DFT results

crystal  system  method  remark  ionisation energy I from bulk Ev at the surface with positive bound charge [eV]  ionization energy from the bulk VBM at the negative polar surface [eV]
unsupported 5-cation-layer (111) slab cleaved from ferroelectric o-ZrO2 (Pca21)  polarized along c, with F⁻ adsorbates on the positive surface and fluorine substituted for oxygen on the negative, each at a coverage of 1 per 46 Å²  one-shot HSE06 on r2SCAN+rVV10 orbitals and geometries  this method missed its lab check; the k-mesh can miss a band edge  8.28  7.93
unsupported 3-cation-layer (111) slab cleaved from ferroelectric o-HfO2 (Pca21)  Ps along c, 1×2 surface mesh, O²⁻ added to and removed from the positive and negative faces respectively, 1 each per 90 Å² cell  HSE06 on r2SCAN+rVV10 geometries  this method missed its lab check; the k-mesh can miss a band edge  8.21  7.98